First-principles data

At the transition-state theory on optB88-vdW//r2SCAN+rVV10 level, (cyclopentadienyl)tris(dimethylamido)hafnium adsorbed on a full inhibitor layer of acetic acid (bound by AcOH + NH2* → C2H3O2* + NH3; 4.3 per nm²) on a-Si3N4 with 4.3 NH2/nm² and 4.3 NH/nm² (supercell area of 1.16 nm²) (remark: not checked against measurements; one patch of a glass that a learned potential made; the slab has a lower form; with estimated vibrations) shows a Arrhenius activation energy of molecular desorption (250 °C) of 1.02 eV, a log10 of the rate constant of molecular desorption in s⁻¹ (150 °C) of 6.9, a log10 of the rate constant of molecular desorption in s⁻¹ (250 °C) of 9.2 and a log10 of the rate constant of molecular desorption in s⁻¹ (350 °C) of 10.8.
According to transition-state theory on optB88-vdW//r2SCAN+rVV10, MoO2Cl2 adsorbed on a full inhibitor layer of butylamine (bound by BuNH2 + OH* → C4H10N* + H2O; 3.6 per nm²) on OH-terminated amorphous Al2O3 (7.2 OH nm⁻²) (supercell area of 1.11 nm²) (remark: not checked against measurements; one patch of a glass that a learned potential made; the slab has a lower form; with estimated vibrations) has a Arrhenius activation energy of molecular desorption (400 °C) of 0.98 eV, a log10 of the rate constant of molecular desorption in s⁻¹ (250 °C) of 8.3, a log10 of the rate constant of molecular desorption in s⁻¹ (400 °C) of 10.5 and a log10 of the rate constant of molecular desorption in s⁻¹ (550 °C) of 11.8.
According to transition-state theory on ωB97M-V//r2SCAN+rVV10, tricarbonyl(trimethylenemethane)ruthenium adsorbed on a full inhibitor layer of acetic acid (bound by AcOH + OH* → C2H3O2* + H2O; 4.1 per nm²) on OH-terminated amorphous TiO2 (4.1 OH nm⁻²) (supercell area of 1.46 nm²) (remark: not checked against measurements; one patch of a glass that a learned potential made; with estimated vibrations) has a Arrhenius activation energy of molecular desorption (250 °C) of 0.74 eV, a log10 of the rate constant of molecular desorption in s⁻¹ (150 °C) of 8.8, a log10 of the rate constant of molecular desorption in s⁻¹ (250 °C) of 10.5 and a log10 of the rate constant of molecular desorption in s⁻¹ (350 °C) of 11.6.
At the transition-state theory on optB88-vdW//r2SCAN+rVV10 level, bis(ethylcyclopentadienyl)ruthenium adsorbed on a full inhibitor layer of trimethoxy(phenyl)silane (bound by SiPh(OMe)3 → SiC8H11O2* + CH3O*; 1.1 per nm²) on bare TiN(100) (1.78 nm² cell) (remark: not checked against measurements; with estimated vibrations) shows a Arrhenius activation energy of molecular desorption (250 °C) of 1.07 eV, a log10 of the rate constant of molecular desorption in s⁻¹ (150 °C) of 5.5, a log10 of the rate constant of molecular desorption in s⁻¹ (250 °C) of 8.0 and a log10 of the rate constant of molecular desorption in s⁻¹ (350 °C) of 9.6.
At the transition-state theory on HSE06-D3(BJ)//r2SCAN+rVV10 level, Mo(C6H6)2 adsorbed on a full inhibitor layer of (dimethylamino)trimethylsilane (bound by SiMe3(NMe2) + H* → SiC3H9* + C2H7N; 2.8 per nm²) on OH-terminated amorphous SiO2 (4.1 OH nm⁻²) (supercell area of 1.45 nm²) (remark: not checked against measurements; a structure isn't fully relaxed; one patch of a glass that a learned potential made; the slab has a lower form; with estimated vibrations) shows a Arrhenius activation energy of molecular desorption (250 °C) of 0.53 eV, a log10 of the rate constant of molecular desorption in s⁻¹ (150 °C) of 10.1, a log10 of the rate constant of molecular desorption in s⁻¹ (250 °C) of 11.3 and a log10 of the rate constant of molecular desorption in s⁻¹ (350 °C) of 12.1.
According to transition-state theory on rev-vdW-DF2//r2SCAN+rVV10, RuO4 adsorbed on a full inhibitor layer of butylphosphonic acid (bound by BuPO3H2 → PC4H10O3* + ½ H2; 5.4 per nm²) on bare Cu(111) (1.48 nm² cell) (remark: not checked against measurements; the adsorbed precursor is ionized, so this holds only at about one per cell; with estimated vibrations) has a Arrhenius activation energy of molecular desorption (250 °C) of 0.27 eV, a log10 of the rate constant of molecular desorption in s⁻¹ (150 °C) of 12.1 and a log10 of the rate constant of molecular desorption in s⁻¹ (250 °C) of 12.8.
According to transition-state theory on optB88-vdW//r2SCAN+rVV10, Mo(CO)6 adsorbed on a full inhibitor layer of butanethiol (bound by BuSH → C4H9S* + ½ H2; 5.9 per nm²), less one molecule per cell, on Mo (110), bare (supercell area of 1.54 nm²) (remark: not checked against measurements; with estimated vibrations) has a Arrhenius activation energy of molecular desorption (250 °C) of 0.37 eV, a log10 of the rate constant of molecular desorption in s⁻¹ (150 °C) of 11.9 and a log10 of the rate constant of molecular desorption in s⁻¹ (250 °C) of 12.8.
At the transition-state theory on ωB97M-V//r2SCAN+rVV10 level, dichlorobis(cyclopentadienyl)hafnium adsorbed on OH-terminated amorphous HfO2 (6.7 OH nm⁻²) (supercell area of 1.19 nm²) (remark: not checked against measurements; one patch of a glass that a learned potential made) shows a Arrhenius activation energy of molecular desorption (250 °C) of 1.40 eV, a log10 of the rate constant of molecular desorption in s⁻¹ (150 °C) of 0.9, a log10 of the rate constant of molecular desorption in s⁻¹ (250 °C) of 4.1, a log10 of the rate constant of molecular desorption in s⁻¹ (350 °C) of 6.3 and a log10 of the rate constant of molecular desorption in s⁻¹ (450 °C) of 7.8.
According to transition-state theory on HSE06-D3(BJ)//r2SCAN+rVV10, Hf(NO3)4 adsorbed on Cu2O(100) with 5.6 bridging OH/nm² (model of native copper oxide) (supercell area of 1.43 nm²) (remark: not checked against measurements) has a Arrhenius activation energy of molecular desorption (250 °C) of 1.59 eV, a log10 of the rate constant of molecular desorption in s⁻¹ (150 °C) of 0.7, a log10 of the rate constant of molecular desorption in s⁻¹ (250 °C) of 4.3, a log10 of the rate constant of molecular desorption in s⁻¹ (350 °C) of 6.8 and a log10 of the rate constant of molecular desorption in s⁻¹ (450 °C) of 8.5.
According to transition-state theory on optB88-vdW//r2SCAN+rVV10, HfI4 adsorbed on a full inhibitor layer of butylphosphonic acid (bound by BuPO3H2 → PC4H10O3* + ½ H2; 5.7 per nm²) on bare Ru(0001) (1.57 nm² cell) (remark: not checked against measurements; the reference layer relaxed to a lower form; with estimated vibrations) has a Arrhenius activation energy of molecular desorption (250 °C) of 0.71 eV, a log10 of the rate constant of molecular desorption in s⁻¹ (150 °C) of 9.3, a log10 of the rate constant of molecular desorption in s⁻¹ (250 °C) of 10.9 and a log10 of the rate constant of molecular desorption in s⁻¹ (350 °C) of 12.0.
According to transition-state theory on r2SCAN+rVV10, MoCl5 adsorbed on a full inhibitor layer of trimethoxy(phenyl)silane (bound by SiPh(OMe)3 → SiC9H13O3* + ½ H2; 1.3 per nm²) on W (110), bare (supercell area of 1.48 nm²) (remark: not checked against measurements; with estimated vibrations) has a Arrhenius activation energy of molecular desorption (400 °C) of 3.72 eV, a log10 of the prefactor of molecular desorption in s⁻¹ (400 °C) of 18.7, a log10 of the rate constant of molecular desorption in s⁻¹ (250 °C) of -17.2, a log10 of the rate constant of molecular desorption in s⁻¹ (400 °C) of -9.2 and a log10 of the rate constant of molecular desorption in s⁻¹ (550 °C) of -4.1.
At the transition-state theory on r2SCAN+rVV10 level, bis(ethylcyclopentadienyl)ruthenium adsorbed on a full inhibitor layer of acetylacetone (enol) (bound by Hacac + OH* → C5H7O2* + H2O; 3.0 per nm²), less one molecule per cell, on hydroxylated monoclinic ZrO2(-111) facet bearing 4.5 bridging OH groups per square nanometer (supercell area of 1.33 nm²) (remark: not checked against measurements; the reference layer relaxed to a lower form; with estimated vibrations) shows a Arrhenius activation energy of molecular desorption (250 °C) of 0.80 eV, a log10 of the prefactor of molecular desorption in s⁻¹ (250 °C) of 18.2, a log10 of the rate constant of molecular desorption in s⁻¹ (150 °C) of 8.7, a log10 of the rate constant of molecular desorption in s⁻¹ (250 °C) of 10.6 and a log10 of the rate constant of molecular desorption in s⁻¹ (350 °C) of 11.8.